DFT results

Calculations on Sr(Mn)^0 in Sr2MnSi2O7 in P-42_1m, #113 (48 atoms/cell) with PBE0-1/3 yield a calculated largest gap near E_F of 5.586 eV, a calculated energy of the lowest unoccupied state relative to the highest occupied state of 5.586 eV, a net spin magnetisation per cell of 15 Bohr magnetons and a maximum site-projected spin moment of 4.276 Bohr magnetons. Calculations on intermetallic ScPd2AgGa2(11-20) surface in P-3m1, #164 (8.8 Å thick film) with DFT-PBEsol yield a surface energy per unit area of 1.42 J/m². With DFT-PBEsol, we obtain for Co(Si)^0 in HfCoSi (hafnium cobalt silicide) in Pnma, #62 (24 atoms/cell) an electronic DOS in a window of about ±0.4 eV centered on the Fermi energy of 0.749 states/eV per atom. With r2SCAN+D3(BJ)+SOC, we obtain for Cd(Hg) (site 1 of 3) in Hg3Zn4Te7 (mercury zinc telluride) in P1, #1 (1 of 6 replaced) (remark: doubtful: it includes the strain energy of another functional's geometry) a substitution energy E_sub of -0.63 eV. With DFT (LDA), we obtain for P(O) (3-fold site) in orthorhombic AgAlO2 (1 of 16 replaced) a net spin magnetisation per cell of 0.997 Bohr magnetons and a maximum site-projected spin moment of 0.433 Bohr magnetons. Calculations on Vac(Ge)^0 (site 1 of 2) in ScGe2TaO8 in I-4m2, #119 (24-atom simulation cell, with respect to the elemental phases) with DFT-HSE06 (remark: doubtful: it includes the strain energy of another functional's geometry) yield a defect formation energy of 11.31 eV. With BLYP, we obtain for Ga(Zn) in intermetallic La13Zn2 in P-1, #2 (1 of 4 replaced) an electronic DOS in a window of about ±0.4 eV centered on the Fermi energy of 1.471 states/eV per atom. Calculations on Al substituting for Zn in MgAuZn2 in I4/mmm (1 in 16) with DFT-r2SCAN yield a lattice parameter along the a axis of 4.063 angstrom, a lattice parameter c of 7.623 angstrom, a mean distance between the dopant and its 12 nearest neighbours of 2.821 angstrom and an atomic volume change ΔΩ/Ω_0 of 0.429 %.